First-principles data

* Ta8GeTe [P4/nmm]: DFT-PBE density 14.17 g/cm³, energy above competing phases 76 meV/atom, cohesive energy 7.22 eV/atom, states at Fermi level 0.85 per eV per atom